r²SCAN-L predicts that intermetallic NaPtPb₂ (No. 63) has a density of 10.27 g/cm³ and a states at Fermi level of 0.37 per eV per atom.

r²SCAN gives intermetallic Y₃Pt (No. 62) a density of 6.84 g/cm³, an energy above competing phases of -7 meV/atom, a cohesive energy of 5.27 eV/atom and a states at Fermi level of 0.97 per eV per atom.